Simulation summary

| Crystal | Symmetry | System | Functional | Remark | Workfunction [eV] |
|---|---|---|---|---|---|
| BaIrP | Cmce | (001) surface, 11.5 Å film | PBEsol | - | 4.0 |
| tetragonal ScNbSi (100) surface | P4/nmm, tetragonal | film 5.8 angstroms in thickness | optB86b-vdW | - | 3.9 |
| hexagonal BaRh2Sn (10-10) surface | P6_3/mmc, hexagonal | film 7.9 angstroms in thickness | HSE06 | - | 3.0 |
| LuPb2 | I4/mmm | (100) surface, 5.8 Å film | HSE06 | - | 3.1 |
| hexagonal Pd2AsTe (11-20) surface | P-6m2, hexagonal | film 9.9 angstroms in thickness | WC | - | 4.8 |
| MgLaRu | P-62m | (10-10) surface, 6.3 Å film | PBEsol | - | 2.9 |
| RhPd | - | (11-20)-oriented film, ~10 Å thick, outermost Pd replaced by Li | PBEsol | - | 3.9 |
| tetragonal TiCuGeSi (100) surface | P4/nmm, tetragonal | film 5.4 angstroms in thickness | HSE06 | - | 4.4 |
| monoclinic Mo4ReS8Se2 | Cm, monoclinic | 2D slab, 2L | r²SCAN+D3(BJ)+SOC | - | 4.2 |
| ordered Ba0.5Sr0.5F | - | (11-20)-oriented film, thickness t ≈ 9 Å (ordered-cell indices) | rev-vdW-DF2 | - | 2.1 |
| trigonal SrAl2H2 (11-20) surface | P-3m1, trigonal | film 9.0 angstroms in thickness | vdW-DF-C09 | - | 3.3 |
| cubic CaMgAgGa (110) surface | F-43m, cubic | film 12.2 angstroms in thickness | LDA | - | 3.6 |
| orthorhombic ordered Cs0.75Na0.25Te (010) surface | Immm, orthorhombic | film 16.1 angstroms in thickness | mTASK | - | 3.0 |
| cubic AgCuSn (110) surface | F-43m, cubic | film 10.7 angstroms in thickness | HSE06 | - | 4.4 |
| cubic Sc3Ga (311) surface | Pm-3m, cubic | film 7.8 angstroms in thickness | HSE12s | - | 3.4 |
| Sr2Ag | - | (101) film, about 10 Å thick, with Ba for the outermost Sr | r2SCAN | - | 2.3 |
| rhombohedral VSn2Se6 | R-3, rhombohedral | 2D slab, number of layers: 1 | rev-vdW-DF2 | - | 6.0 |
| rhombohedral Ru2Ni3Cu2 (11-20) surface | R3m, rhombohedral | film 3.9 angstroms in thickness | r2SCAN | doubtful | 4.3 |
| tetragonal V8Mo (101) surface | I4/mmm, tetragonal | film 8.5 angstroms in thickness | HSE06 | - | 3.8 |
| YAuBi2 | P4/nmm | (100) surface, 9.2 Å film | optB86b-vdW | - | 4.1 |
| trigonal PdNi2 (10-10) surface | P-3m1, trigonal | film 6.7 angstroms in thickness | HSE06 | - | 4.4 |
| monoclinic Ta2V2C3 (001) surface | C2/m, monoclinic | film 5.0 angstroms in thickness | r2SCAN | - | 4.0 |
| YNiCuZn | R3m | (11-20) surface, 4.1 Å film | PBEsol | - | 4.1 |
| cubic VMo (110) surface | Pm-3m, cubic | film 8.6 angstroms in thickness | vdW-DF3-opt2 | - | 4.8 |